Calculations on the reaction Ru(dmpd)2* → Ru(CH3C(CH)CHC(CH2)CH3)(dmpd)* + H* on Ru(0001) precovered with 5.0 H per nm² (1.59 nm² cell, dmpd: 2,4-dimethylpentadienyl) with optB88-vdW//rev-vdW-DF2 (remark: the same calculation in rev-vdW-DF2 missed its lab check on clean surfaces' barriers; the search may have missed a lower arrangement of the layer) yield an activation energy from the adsorbed reactant of 0.29 eV and an ETS(covered) − ETS(clean), both relative to the gas phase of 0.10 eV.